DFT results

Calculations on MgZn2TeO6 (space group C2/c, no. 15) (at 300 K) with r2SCAN yield an a-axis phonon thermal conductivity κph of 4.2 W m-1 K-1, a lattice thermal conductivity along [010] of 4.6 W m-1 K-1 and a κph ∥ c of 3.0 W m-1 K-1.
Calculations on MgZn2BeO4 (space group I-42m, no. 121) (at 600 K) with r2SCAN yield an a-axis phonon thermal conductivity κph of 13 W m-1 K-1, a lattice thermal conductivity along [010] of 13 W m-1 K-1 and a κph ∥ c of 11 W m-1 K-1.
With r2SCAN, we obtain for calcium molybdate (space group I4_1/amd, no. 141) (at 300 K) a κph of 2.7 W m-1 K-1, a κ_lat without phonon-isotope scattering of 2.7 W m-1 K-1, a lattice thermal conductivity at a grain size of 100 nm of 2.3 W m-1 K-1, a lattice contribution to the thermal diffusivity of 1.3 mm²/s, a ρc_v of 2.12 MJ/(m³ K) and a Cv-weighted anharmonic phonon linewidth as % of frequency of 5.1. As measured, CaMoO4 (I41/a) has a thermal conductivity of 3.97 W/(m K) (298 K).
With r2SCAN, we obtain for AgPtIrO6 (space group P-31c, no. 163) (at 300 K) (remark: metallic, and in good metals electrons carry most of the heat; the lattice part leaves out scattering by electrons, so may be too high) a κph of 9.9 W m-1 K-1, a κ_lat without phonon-isotope scattering of 10 W m-1 K-1, a lattice thermal conductivity at a grain size of 100 nm of 6.5 W m-1 K-1, a lattice contribution to the thermal diffusivity of 3.8 mm²/s, a ρc_v of 2.62 MJ/(m³ K) and a Cv-weighted anharmonic phonon linewidth as % of frequency of 1.5.
With r²SCAN+U, we obtain for NiSbAsO6 (space group P-31c) (at 300 K) a κph of 13 W m-1 K-1, a κ_lat without phonon-isotope scattering of 13 W m-1 K-1, a lattice thermal conductivity at a grain size of 100 nm of 7.6 W m-1 K-1, a lattice contribution to the thermal diffusivity of 4.7 mm²/s, a ρc_v of 2.76 MJ/(m³ K) and a Cv-weighted anharmonic phonon linewidth as % of frequency of 1.0.
With r²SCAN+rVV10, we obtain for ordered AlSb0.5P0.5 (space group P-4m2, no. 115) (at 300 K) an a-axis phonon thermal conductivity κph of 49 W m-1 K-1, a lattice thermal conductivity along [010] of 49 W m-1 K-1 and a κph ∥ c of 33 W m-1 K-1.
Calculations on FeMo3S4 (space group P-1, no. 2) (at 300 K) with r2SCAN yield a κph of 1.7 W m-1 K-1, a κ_lat without phonon-isotope scattering of 1.7 W m-1 K-1, a lattice thermal conductivity at a grain size of 100 nm of 1.3 W m-1 K-1, a lattice contribution to the thermal diffusivity of 0.78 mm²/s, a ρc_v of 2.14 MJ/(m³ K) and a Cv-weighted anharmonic phonon linewidth as % of frequency of 3.5.
With r2SCAN, we obtain for LiNbO3-type zinc metastannate (space group R3c, no. 161) (at 300 K) an a-axis phonon thermal conductivity κph of 7.6 W m-1 K-1, a lattice thermal conductivity along [010] of 7.6 W m-1 K-1 and a κph ∥ c of 8.8 W m-1 K-1.
Calculations on Ba3Sc2O6 (space group I4/mmm) (at 600 K) with r2SCAN yield a κph of 2.4 W m-1 K-1, a κ_lat without phonon-isotope scattering of 2.4 W m-1 K-1, a lattice thermal conductivity at a grain size of 100 nm of 2.0 W m-1 K-1, a lattice contribution to the thermal diffusivity of 1.0 mm²/s, a ρc_v of 2.36 MJ/(m³ K) and a Cv-weighted anharmonic phonon linewidth as % of frequency of 6.3.
With r²SCAN+rVV10, we obtain for BaAgP (space group P6_3/mmc, no. 194) (at 600 K) an a-axis phonon thermal conductivity κph of 2.0 W m-1 K-1, a lattice thermal conductivity along [010] of 2.0 W m-1 K-1 and a κph ∥ c of 2.0 W m-1 K-1.
With r2SCAN, we obtain for Hf2FeNiBi2 (space group I-42d) (at 300 K) an a-axis phonon thermal conductivity κph of 16 W m-1 K-1, a lattice thermal conductivity along [010] of 16 W m-1 K-1 and a κph ∥ c of 16 W m-1 K-1.
Calculations on SrAgP (space group P6_3/mmc, no. 194) (at 600 K) with r2SCAN yield an a-axis phonon thermal conductivity κph of 1.8 W m-1 K-1, a lattice thermal conductivity along [010] of 1.8 W m-1 K-1 and a κph ∥ c of 1.5 W m-1 K-1.